Simulation summary

With PET-OMat-S (machine-learned potential), we obtain for LiSbSe2 [R-3m] an energy of formation of -0.63 eV per atom.

With LDA, we obtain for Ti5Ta [P-62m] an energy of formation of 0.06 eV per atom.

Calculations on IrGaS [Pmn21] with RPA@r²SCAN yield an energy of formation of -0.52 eV per atom.

With MS2, we obtain for ScRhAu2 [I4/mmm] an energy of formation of -0.66 eV per atom.

With r²SCAN, we obtain for La2YCd [P4/mmm] an energy of formation of -0.13 eV per atom.

Calculations on CaPd2Al [Pmmn] with GGA-PBEsol yield an energy of formation of -0.75 eV per atom.

With PET-MAD-S 1.6 (machine-learned potential), we obtain for Ti3NbAl2 [P-3m1] an energy of formation of -0.37 eV per atom.

Calculations on Ba3Sr4O7 [Immm] with HSE06 (remark: doubtful: it includes the strain energy of another functional's geometry) yield an energy of formation of -2.64 eV per atom.

Calculations on CaCoPH [R-3m] with r²SCAN yield an energy of formation of -0.64 eV per atom.

With r²SCAN+rVV10, we obtain for Fr2Mn2BrCl5 [Amm2] (remark: not the ground state) an energy of formation of -1.97 eV per atom.

Calculations on aluminum niobate (AlNbO4) [I-4m2] with LAK yield an energy of formation of -2.98 eV per atom.

With HSE06, we obtain for Mg2Zn3Se2Te3 [R3m] an energy of formation of -0.88 eV per atom.

With r²SCAN+D3(BJ)-ATM+SOC, we obtain for LuAlBr6 [C2] an energy of formation of -1.85 eV per atom.

Calculations on YRhAgZn [F-43m] with PBEsol+SOC (remark: doubtful: it includes the strain energy of another functional's geometry) yield an energy of formation of -0.35 eV per atom.

With LDA, we obtain for BaHfP2O8 [P-3m1] an energy of formation of -3.15 eV per atom.

Calculations on Nb3Rh [Fm-3m] with rSCAN yield an energy of formation of -0.24 eV per atom.

With GGA-PBEsol, we obtain for Sc3Rh3Ge2Si [P-62m] an energy of formation of -1.11 eV per atom.

With r²SCAN+D3(BJ)-ATM, we obtain for NaAg3Cl3Br [P4/mmm] an energy of formation of -1.00 eV per atom.

Calculations on ZrGe2O6 [Cm] with GGA-PBEsol yield an energy of formation of -2.27 eV per atom.

Calculations on B2PAs [I-42d] with vdW-DF2 yield an energy of formation of -0.16 eV per atom.

With LDA, we obtain for ZrMo3Ga2C2 [P3m1] (remark: doubtful: it includes the strain energy of another functional's geometry) an energy of formation of -0.36 eV per atom.

Calculations on Ag4TiTe4 [I-42m] with PET-OMat-S (machine-learned potential) yield an energy of formation of -0.29 eV per atom.

Calculations on ordered Ni3Sb0.5As0.5 [Cmmm] with r²SCAN yield an energy of formation of -0.07 eV per atom.

With r²SCAN+D3(BJ), we obtain for Mg2ZnN2 [C2/m] an energy of formation of -0.64 eV per atom.